Simulation summary

AgAu3Pd2 [C2/m]; r²SCAN; minimum distance from Au to its nearest neighbors: 2.843 Å; maximum distance from Au to its first-shell neighbors: 2.912 Å
Sn4CuAu3 [P2/m]; r²SCAN; minimum distance from Au to its nearest neighbors: 2.728 Å; maximum distance from Au to its first-shell neighbors: 2.971 Å
SnInAu4 [C2]; PBEsol; minimum distance from Au to its nearest neighbors: 2.837 Å; maximum distance from Au to its first-shell neighbors: 3.476 Å
Au4Pb2P3Sb [Cm]; PBEsol; minimum distance from Au to its nearest neighbors: 2.285 Å; maximum distance from Au to its first-shell neighbors: 2.908 Å
CoAuCu2Sn4 [P2/m]; PBEsol; minimum distance from Au to its nearest neighbors: 2.588 Å; maximum distance from Au to its first-shell neighbors: 2.780 Å
Ni2AuCoSi4 [Pm]; PBEsol; minimum distance from Au to its nearest neighbors: 2.406 Å; maximum distance from Au to its first-shell neighbors: 2.765 Å